gaseous Pd(CO), name: carbonylpalladium
functional: r²SCAN-D4//ωB97X-D3(BJ)
remark: not checked against measurements
vertical ionization energy: 8.74 eV
adiabatic IE: 8.76 eV
vertical electron affinity: 0.64 eV
EA_ad: 0.69 eV
vertical detachment energy (VDE) of the anion: 0.66 eV

gaseous SnEtCl2, name: dichloro(ethyl)tin
functional: ωB97M-V//ωB97X-D3(BJ)
remark: not checked against measurements
vertical ionization energy: 8.58 eV
adiabatic IE: 7.66 eV
vertical electron affinity: 2.42 eV
EA_ad: 3.07 eV
vertical detachment energy (VDE) of the anion: 3.45 eV

gaseous Ru(C2H4), name: (ethylene)ruthenium
functional: B2GP-PLYP-D3(BJ)//ωB97X-D3(BJ)
remark: not checked against measurements
vertical ionization energy: 6.96 eV
adiabatic IE: 6.82 eV
vertical electron affinity: 0.34 eV
EA_ad: 0.36 eV
vertical detachment energy (VDE) of the anion: 0.35 eV

gaseous Ti(GeH3)Cl3, name: trichloro(germyl)titanium
functional: B2GP-PLYP-D3(BJ)//ωB97X-D3(BJ)
remark: not checked against measurements
vertical ionization energy: 9.57 eV
adiabatic ionization energy (rearranged cation): 8.26 eV
vertical electron affinity: 1.98 eV
EA_ad: 2.55 eV
vertical detachment energy (VDE) of the anion: 2.93 eV